DFT results

Crystal & Space group & System & measured & Theory & E$_{f}$ [eV per atom] \\
\hline
LaRhO3 & Pnma & - & - & r²SCAN & -2.40 \\
FeAsS & P21/c & - & - & r²SCANh & -0.23 \\
SrBe$_{2}$N$_{2}$ & I4/mcm & - & - & r²SCAN & -1.22 \\
CeZrF$_{7}$ & P2$_{1}$ & - & - & r²SCAN+rVV10 & -4.19 \\
Na$_{3}$SbO$_{4}$ & P2/c & - & Na3SbO4 (phase not stated): formation enthalpy = -352 kcal/mol (298 K) & r²SCAN & -1.83 \\
KPO2F2 & Pnma & - & - & r²SCAN & -2.70 \\
Li6RhIn & R3m & no spin & - & r²SCAN & -0.15 \\
Ta$_{2}$GaN & P6$_{3}$/mmc & - & - & r²SCAN & -0.71 \\
kappa-Co$_{3}$AlC & - & - & - & r²SCAN & -0.10 \\
MoNiSi & Pnma & - & - & r²SCAN & -0.48 \\
Cs$_{2}$CoPd$_{2}$Se$_{4}$ & Fmmm & - & - & HSE06 & -0.87 \\
U$_{3}$Co$_{2}$Si$_{7}$ & Cmmm & no spin & - & r²SCAN & -0.38 \\
HfV$_{2}$Ga$_{4}$ & I4/mmm & - & - & r²SCAN & -0.44 \\
Hf2TcZn & Fm-3m, #225 & - & - & r²SCAN & -0.39 \\
Mg2Ir12Si7 & P-6 & - & - & r²SCAN & -0.64 \\
SrAlSiN3 & P21 & - & - & r²SCAN+rVV10 & -1.53 \\